Calculated properties

S diffusion along the coherent interface of Cu(111) with two sheets of h-BN, 1:1 surface unit cells, twist angle 0°, in-plane strain in BN of 0.7% and 0.7% / rev-vdW-DF2 (remark: the same calculation in r2SCAN missed its lab check; an idealized interface) / E_m of the substitutional S–Cu vacancy pair along [-101]: 0.48 eV / E_m of the substitutional S–Cu vacancy pair along [1-21]: 0.48 eV / activation energy for migration of the S interstitial or interstitialcy along [-101]: 0.08 eV / activation energy for migration of the S interstitial or interstitialcy along [1-21]: 0.08 eV